Calculated properties

hybrid DFT (HSE06) run on orthorhombic Zr2NiSi3 (zirconium nickel silicide) (space group Fmmm), substitutional Ta on the Zr site (next to 2 Ni and 10 Si), site fraction 1/8 finished: density of states within about 0.4 eV of the Fermi level = 0.215 states/eV per atom
rev-vdW-DF2 run on stannite-type CuMn2InSe4 (space group I-42m) finished: largest spin moment on one atom = 4.057 μB
DFT (r2SCAN) run on monoclinic Zn2WO4 (zinc tungsten oxide) (space group C2/c) finished: calculated band gap = 1.44 eV
hybrid DFT (HSE06) run on MnFe2Ni3 (space group P4/mmm), (101) surface, 7.2 Å film (remark: doubtful) finished: work function = 4.14 eV
DFT (r2SCAN) run on hexagonal Zr-Ga compound Zr2Ga (space group P6_3/mmc), (10-10) facet, 16.7 Å thick finished: density of states within about 0.2 eV of the Fermi level = 1.141 states/eV per atom
DFT (r2SCAN) run on tetragonal Sr-Au-Bi compound SrAuBi2 (space group P4/nmm), (100) facet, 7.1 Å thick finished: mean distance to the nearest neighbour = 3.096 Å, distance between the film's outermost nuclei = 5.396 Å, shortest distance between two atoms = 2.840 Å
PET-OMat-S (machine-learned potential) run on Pd2Cd3In3 (space group Amm2) finished: shear modulus (Hill average) = 15.62 GPa, Young's modulus (Hill average) = 43.19 GPa, highest zone-centre vibration of the computed cell = 154.4 cm⁻¹, Poisson's ratio (Hill average) = 0.383, longitudinal speed of sound in a polycrystal = 3.080 km/s, transverse speed of sound in a polycrystal = 1.343 km/s
hybrid DFT (HSE06) run on MgBi2O6 (space group P42/mnm), Sb substituting for Bi, 25% Sb finished: calculated widest gap near the Fermi level = 1.492 eV, calculated gap between filled and empty levels = 1.492 eV; vs observed: undoped MgBi2O6 (P42/mnm): optical gap = 1.61 eV (diffuse reflectance)
r²SCAN+SOC run on tetragonal Zr-Ir-In compound ZrIrIn5 (space group P4/mmm), neutral In vacancy (11-fold site), periodic cell with 28 atoms finished: density of states within about 0.4 eV of the Fermi level = 0.368 states/eV per atom
hybrid DFT (HSE06) run on orthorhombic La2NTe (space group Cccm), neutral N vacancy, pure-element reservoirs, 32-atom supercell (remark: doubtful: it includes the strain energy of another functional's geometry) finished: formation energy = 3.27 eV
DFT (r2SCAN) run on α-gallium(III) oxide, (0001) facet, 9.0 Å thick finished: surface energy = 1.27 J/m²
DFT (r2SCAN) run on tetragonal Pt6CuSb (platinum copper antimonide) (space group P4/mmm) finished: lattice constant a = 3.944 Å, lattice constant c = 7.969 Å